{"formula": "gas-phase ion-pair formation e⁻ + MoO2(OMe) → MoO2⁻ + OCH3⁺ (rearranged) + e⁻", "xc": "PBE0-D3(BJ)//ωB97X-D3(BJ)", "remark": "not checked against measurements", "thermochemical onset at 0 K [eV]": 9.59}
{"formula": "interstitially incorporated O₂ molecule in amorphous indium-gallium oxide (In:Ga molar ratio of 2:1)", "case": "at a site beside a void where it rests at charge 0 as a triplet O2 molecule, with O bonded to In at 2.62 Å, and O bonded to no metal", "xc": "r2SCAN", "remark": "a learned potential made the glass; not checked against measurements, and a related check on crystals missed; one site in one model", "trap depth Ec − Et (2−/0) [eV]": 0.22, "trap depth Ec − Et (−/0) [eV]": 0.39, "trap depth Ec − Et (2−/−) [eV]": 0.06}
{"formula": "alpha-quartz SiO2", "sg": "P3221", "case": "Pb on Si's site, net spin 0 μB at charge 0 and 1 μB at charge -1", "xc": "HSE06", "remark": "such values missed their lab check", "Franck–Condon shift dFC in charge state 0, from the geometry of charge state -1 [eV]": 1.53, "Huang–Rhys factor in charge state 0, starting from the geometry of charge state -1": 66, "effective vibrational quantum ħΩ at charge 0 along the generalized coordinate Q between charge states 0 and -1 [meV]": 19, "Franck–Condon shift dFC in charge state -1, from the geometry of charge state 0 [eV]": 1.34, "Huang–Rhys factor in charge state -1, starting from the geometry of charge state 0": 51, "effective vibrational quantum ħΩ at charge -1 along the generalized coordinate Q between charge states 0 and -1 [meV]": 21}
{"formula": "interstitially incorporated N₂ molecule in amorphous gallium-zinc oxide (Ga:Zn molar ratio of 5:1)", "case": "at a site beside a void where it rests at charge 0 as an N2 molecule, with N bonded to no metal, and N bonded to no metal, Fermi level at the conduction band minimum, against N2 gas", "xc": "HSE06 (relaxed in HSE06)", "remark": "a learned potential made the glass; not checked against measurements; without dispersion; one site in one model", "E_f (q = 0) [eV]": 1.52}
{"formula": "atomic chlorine adsorbed on the Si-terminated (111) surface of CoSi₂ with 6.3 preadsorbed CH₂CHCH₂ per nm²", "case": "1.12 nm² cell", "xc": "rev-vdW-DF2", "remark": "the surface itself rearranges; the layer rearranges into a higher form than its reference, and a lower one may exist; the search may have missed a lower arrangement of the layer", "total net Bader charge summed over the adsorbate atoms [e]": -0.74, "work function change upon adsorption, ΔΦ [eV]": 0.27, "maximum harmonic vibrational wavenumber of the adsorbate [1/cm]": 280}
{"formula": "anatase TiO2 with 2 Zr for Ti in 8 formula units", "case": "one quasi-random cell, stress-free, space group P-1, the ideal anatase cell's axes a ≤ b, single domain at 0 K and fixed strain", "xc": "PBEsol", "remark": "the same calculation in r2SCAN+rVV10 missed its lab check; seems to include a switch that may be irreversible", "effective dielectric constant along the a axis over a ±1 MV/cm field range": 105, "electric-field-induced polarisation in the a direction at 1 MV/cm [μC cm⁻²]": 9.19, "energy storage density at 1 MV/cm along the a axis [J/cm³]": 4.21}
{"formula": "the reaction HF* → F* + H* on Al/Rh-terminated RhAl(110)", "xc": "RPBE//rev-vdW-DF2", "barrier height from the adsorbed reactant to the transition state [eV]": 0.29, "saddle-point energy with respect to the gaseous reactant [eV]": 0.20}
{"formula": "amorphous gallium zinc oxide with an atomic Ga:Zn ratio of 2:1", "case": "O atom (bonded to 3 Ga; 2.22 Å from the defect) at an O vacancy (charge 0; the missing O was bonded to 3 Ga; nearest metals Ga at 1.4 Å, Ga at 1.6 Å, Ga at 2.3 Å, Zn at 3.2 Å and Ga at 3.3 Å)", "xc": "r2SCAN", "remark": "such values missed their lab check; a learned potential made the glass", "¹⁷O quadrupolar coupling constant C_Q [MHz]": 5.89, "ηQ": 0.76}